Q: What does r2SCAN+rVV10 give for the reaction SiH2Cl2(g) → SiH2Cl* + Cl* (dissociative adsorption) at two top atoms that surface each other across a trough (bare Si and bare Si) on H/Si(110) surface, H-covered everywhere but the reaction site (1.25 nm² cell) (remark: not checked against measurements)?
A: The E_ads before reaction (negative = bound) is -0.30 eV and the reaction energy with the separated reactants as the zero of energy, to the product is -2.32 eV.

Task: estimate the RPBE//r2SCAN+rVV10 result for the reaction O-MoCl2(OH)2* + H2O → O-MoCl(OH)3* + HCl (co-reactant's ligand exchange; following O-H* + MoCl5 → O-MoCl4* + HCl and then O-MoCl4* + H2O → O-MoCl3(OH)* + HCl and then O-MoCl3(OH)* + H2O → O-MoCl2(OH)2* + HCl; the grafted Mo is bonded to one O of the surface) on α-cristobalite SiO2(101) with 4.9 single Si-OH groups per nm² (1.63 nm² cell) (remark: not checked against measurements).
Answer: E_ads before reaction (negative = bound) -0.23 eV and energy of the separated products relative to the separated reactants, at the best site found 0.26 eV